Computed values

compound & space group & case & method & remark & result \\
\hline
titanium silicide (TiSi) & Cmmm, #65 & (0 1 0) face, 16.5 Å thick layer & GGA-PBE & doubtful: it includes the strain energy of another functional's geometry & surface energy 1.2 J/m² \\
PdNi & P-6m2 & (11-20) surface, 8.0 Å film & r²SCAN & - & work function 4.5 eV \\
lead hafnium titanium oxide (Pb2HfTiO6) & I4/m, #87 & - & SevenNet-0 (machine-learned potential) & - & volume 13 Å³ per atom \\
magnesium tantalum vanadium oxide (MgTaVO6) & Amm2, #38 & - & GGA-PBEsol & - & shear modulus (Hill average) 19.57 GPa; Young's modulus (Hill average) 53.17 GPa; highest zone-centre vibration of the computed cell 989.0 cm⁻¹; energy of mixing from MgV2O6 and MgTa2O6 in the Amm2 structure 11.11 meV/atom; Poisson's ratio (Hill average) 0.358; longitudinal speed of sound in a polycrystal 4.622 km/s \\
indium aluminum nitride (InAl5N6) & P3m1, #156 & Zn replacing In (Zn_In), substitution level 1/4 & GGA-PBEsol & - & lattice constant a 3.139 Å; lattice constant c 15.60 Å; mean distance from the doped site to its 4 nearest neighbours 1.986 Å; change in volume per atom -1.466 % \\
CuPt-ordered GaAlAs2 & R3m & Si substituting for As (next to 1 Al and 3 Ga), 1 in 14 & r²SCAN & doubtful: it includes the strain energy of another functional's geometry & substitution energy 2.0 eV \\
Pb4S3Se & R-3m, #166 & neutral Se-site vacancy (V_Se), supercell size: 32 atoms & r²SCAN & - & largest spin moment on one atom 0.000 μB \\
In2AlP2Sb(1 0 0) surface & I4mm, #107 & 7.4 Å thick layer & SevenNet-0 (machine-learned potential) & - & surface energy 0.3 J/m² \\